DFT results

We ran r2SCAN meta-GGA on Au$_{2}$Ca$_{4}$Sr [P2$_{1}$/m] and found that its density of states within about 0.4 eV of the Fermi level is 0.783 states/eV per atom.

When the Pd$_\text{Cu}^{0}$ defect in AlCuPdRh [F-43m] (32-atom cell, chemical potentials of the pure elements) is calculated with DFT (PBEsol), the formation energy is 0.67 eV.

When V$_{8}$O [P4$_{2}$/mnm] is calculated with DFT-LDA (remark: doubtful: it includes the strain energy of another functional's geometry), the formation energy is -0.59 eV/atom.

We ran SCAN+rVV10 on the Mo$_\text{Ta}$ defect in RhNbTaTi [F-43m] (on 1 of 8 sublattice sites) and found that its density of states within about 0.4 eV of the Fermi level is 0.815 states/eV per atom.

We ran r2SCAN+rVV10 on IrN2 [P21/c] and found that its calculated widest gap near the Fermi level is 0.501 eV and its calculated gap between filled and empty levels is 0.501 eV.

We ran SevenNet-l3i5 (machine-learned potential) on AlZnCa [Imm2] (remark: without LO-TO splitting) and found that its highest zone-center phonon is 239 cm-1.

We ran HSE12s on the (110) surface plane of GaCo$_{2}$Ge [Fm-3m] (film thickness 6.1 Å) and found that its calculated band gap is 0.00 eV.

We ran DFT (PBEsol) on Ni$_{2}$Mo [P6/mmm] (remark: without LO-TO splitting) and found that its highest zone-center phonon is 319 cm-1.